First-principles data

Formula & Symmetry & experiment & Method & Result \\
\hline
CaLaO2I & P21/m & - & r2SCAN+rVV10 & La–O nearest-neighbor distance 2.22 angstrom; Ca–O nearest-neighbor distance 2.26 angstrom; Ca–I nearest-neighbor distance 3.33 angstrom \\
tetragonal Ti4MnIr & No. 123 & - & r2SCAN & formation energy per atom -0.39 eV/atom \\
hexagonal MgIr6P4 & No. 187 & - & r2SCAN & D(E_F) with spin-orbit interaction 0.41 per eV per atom; spin-orbit-corrected cohesive energy E_coh 5.31 eV/atom \\
orthorhombic PtRhTe2 & No. 38 & - & r2SCAN & Pt 5d projected DOS at the Fermi level (states/eV per Pt atom) 0.31; Rh 4d projected DOS at the Fermi level (states/eV per Rh atom) 0.62; Te 5s projected DOS at the Fermi level (states/eV per Te atom) 0.030; Te 5p projected DOS at the Fermi level (states/eV per Te atom) 0.41 \\
C20H20CuF6N4P & I-4 & - & r2SCAN+rVV10 & average Bader charge of N -1.32 e; average Bader charge of H 0.09 e; average Bader charge of Cu 0.78 e; average Bader charge of C 0.19 e; average Bader charge of P 3.99 e; average Bader charge of F -0.83 e \\
trigonal Mg2Mn2Ta2O9 & No. 165 & - & r2SCAN+U & energy separation to the next valence band of the same spin 0.00 eV \\
tetragonal Zr5Au4In & No. 123 & - & r2SCAN & DOS at the Fermi level 0.87 per eV per atom \\
monoclinic Sr2AcRuO6 & No. 14 & - & r2SCAN & formation energy per atom -2.58 eV/atom \\
tetragonal SrYPd2 & No. 123 & - & r2SCAN & avg. Bader vol. (Sr) 19.7 Å^3; avg. Bader vol. (Y) 15.3 Å^3; avg. Bader vol. (Pd) 29.6 Å^3 \\
Ni9Sb2As & P4/mmm & - & r2SCAN & DOS at the Fermi level 0.92 per eV per atom \\
trigonal KTlZrBr6 & No. 163 & - & r2SCAN+rVV10 & average Bader charge of K 0.86 e; average Bader charge of Tl 0.72 e; average Bader charge of Zr 2.28 e; average Bader charge of Br -0.64 e \\
rhombohedral CeIr3 & No. 166 & - & r2SCAN & nearest-neighbour Ir–Ir distance 2.64 angstrom; Ce–Ir nearest-neighbor distance 3.03 angstrom \\
orthorhombic Sr2ZnBiSb & No. 36 & - & r2SCAN+rVV10 & cell volume per atom 32.6 Å3/atom \\
Nb2GeC MAX phase & P63/mmc & density 7.7 g/cm³ (theoretical density from lattice parameters) & r2SCAN & modulus of rigidity 108 GPa; elastic modulus (E) 276 GPa; transverse contraction ratio 0.28; mass density 7.82 g/cm^3; bulk modulus 206 GPa; universal elastic anisotropy (A_U) 0.88 \\
Cu11In9 & P2/m & - & r2SCAN & cell volume per atom 16.6 Å3/atom \\
orthorhombic MgNiGa4 & No. 63 & - & r2SCAN & cell volume per atom 16.0 Å3/atom \\
monoclinic Cs2Pb2SeS2 & No. 12 & - & r2SCAN+rVV10 & n(Cs 5p) per atom summed over filled states 6.0; occupied Cs 5p band center relative to the valence band maximum -8.38 eV; n(Pb 6s) per atom summed over filled states 1.8; occupied Pb 6s band center relative to the valence band maximum -7.55 eV; n(Pb 6p) per atom summed over filled states 1.8; n(Se 4p) per atom summed over filled states 4.9 \\
monoclinic BiSb2 & No. 12 & - & r2SCAN+rVV10 & formation energy per atom 0.05 eV/atom \\
Rb2K2IrO4 & C2/m & - & r2SCAN & calculated VBM–CBM gap 1.02 eV \\
triclinic Sr2B5O9(OH)·H2O & No. 1 & - & r2SCAN & elastic stiffness C44 39.2 GPa; elastic stiffness C55 28.9 GPa; elastic stiffness C66 65.8 GPa; elastic stiffness C14 6.5 GPa; elastic stiffness C15 -0.9 GPa; elastic stiffness C16 -1.9 GPa \\
cubic Y4PdAg & No. 216 & - & r2SCAN & average Bader charge of Y 1.17 e; average Bader charge of Pd -2.53 e; average Bader charge of Ag -1.73 e \\
BiCrI6 & C2 & - & r2SCAN+U+rVV10 & bismuth electric field gradient (V_zz) 1.62 ×10²¹ V/m²; EFG asymmetry parameter η at the Bi site 0.08; size of the Bi NMR quadrupolar coupling C_Q 16.6 MHz; highest ν_NQR(Bi) 2.76 MHz; chromium electric field gradient (V_zz) -0.49 ×10²¹ V/m²; EFG asymmetry parameter η at the Cr site 0.03 \\
monoclinic Pr2CoTiO6 & No. 14 & - & r2SCAN+U & n(Pr 5d) per atom summed over filled states 1.2; occupied Pr 5d band center relative to the valence band maximum -3.35 eV; n(Co 3d) per atom summed over filled states 7.2; occupied Co 3d band center relative to the valence band maximum -2.53 eV; n(Ti 3d) per atom summed over filled states 1.9; occupied Ti 3d band center relative to the valence band maximum -3.69 eV \\
Zn3Sb2 & P-421m & - & r2SCAN & Zn 3d projected DOS at the Fermi level (states/eV per Zn atom) 0.002; Sb 5s projected DOS at the Fermi level (states/eV per Sb atom) 0.002; Sb 5p projected DOS at the Fermi level (states/eV per Sb atom) 0.064 \\